First-principles data

According to B3LYP-D4/C-PCM with 12 explicit outer waters, aqueous [Ag(C3H4N2)(H2O)2]⁺ (T-shaped, singlet, ligand bound by 1 ring N, protonated at ring N; ligand, in any protonation state: imidazole) has an average distance between Ag and the coordinating ring N of the ligand of 2.120 angstrom, a mean Ag–O(water) bond distance of 2.474 angstrom, a H-bond count with outer waters (solute as donor) of 4 and a number of hydrogen bonds donated to the solute by outer-shell water molecules of 1.